Calculated properties

* amorphous-phase InGaZnO4, O atom (bonded to 2 Ga and 1 Zn; 2.82 Å from the defect) at an O vacancy holding one H (charge +1; as H on metal; the missing O was bonded to 2 Ga and 1 Zn; nearest metals Ga at 1.9 Å, Zn at 2.4 Å, Ga at 2.9 Å, Ga at 3.0 Å and In at 3.5 Å): HSE06 on r2SCAN geometries (remark: such values missed their lab check; a learned potential made the glass) C_Q(¹⁷O) 5.93 MHz